{"compound": "InGaZnO₄ quenched into the amorphous state at 270 K ps⁻¹", "system": "O atom (bonded to 1 In and 2 Ga; 3.39 Å from the defect) at interstitial H (charge -1; as a hydroxyl; nearest metals Zn at 2.1 Å, Ga at 2.3 Å, Ga at 2.5 Å, In at 2.9 Å and In at 3.2 Å)", "method": "DFT-r2SCAN", "remark": "not checked against measurements; a learned potential made the glass; metals trap two of the electrons, and in HSE06 such forms are almost never as stable as charge +1; includes a lasting rearrangement of the glass; without the cell's charged background, about 0.2 eV higher per unit of positive charge; with the core hole its sign may differ", "initial-state O 1s core-level shift (CLS) from the mean O binding energy in the defect-free film [eV]": 0.47, "initial-state chemical shift of the O 1s XPS binding energy from the same atom's defect-free value [eV]": -0.24}